Simulation summary

We ran r²SCAN on tetragonal MgHfBi in No. 129 and found that its theoretical band gap is 0.00 eV.
When a S atom occupying an As lattice site in chalcopyrite cadmium tin arsenide (1 in 20) is calculated with GGA-PBEsol, the theoretical highest occupied to lowest unoccupied eigenvalue gap is 0.000 eV.
When monoclinic CuAgCdSnSe4 in No. 5 is calculated with r²SCAN-L, the alloy formation enthalpy from the I-42m parent compounds Cu2CdSnSe4 and Ag2CdSnSe4 is -1.004 meV per atom.
We ran r²SCAN on the (100) surface of ZrTiSi4 in Pmma (10.8 Å film) and found that its workfunction is 4.40 eV.
We ran GGA-PBEsol on the (010) surface of RuNi5 in Pmmn (7.5 Å film) and found that its workfunction is 4.96 eV.
We ran vdW-DF3-opt1 on the (100) surface plane of monoclinic TaAu5 in No. 12 (11.9 Å film) (remark: doubtful: it includes the strain energy of another functional's geometry) and found that its specific surface energy is 1.19 J/m2.
When a 2D sheet of monoclinic HfZrTiS6 in No. 8 (1 layer) is calculated with r²SCAN+D3(BJ), the cleavage energy is 0.35 J/m2.
When a film, in (100) orientation, of Ca6GaAl (about 13 Å thick ({110} on the underlying tetragonal axes)) is calculated with GGA-PBEsol, the workfunction is 3.00 eV.
We ran r²SCAN+D3(BJ) on Bi6Se2S4Te3 in Cm and found that its theoretical band gap is 1.34 eV.
We ran r²SCAN+SOC on monoclinic InSnI3 in No. 12 and found that its theoretical minimum direct band gap is 1.728 eV.
We ran HSEsol on the (100) surface of Sc5Co in C2/m (5.1 Å film) and found that its workfunction is 3.49 eV.
We ran r²SCAN on the (001) surface plane of monoclinic TaW2Mo8 in No. 12 (11.9 Å film) and found that its specific surface energy is 3.50 J/m2.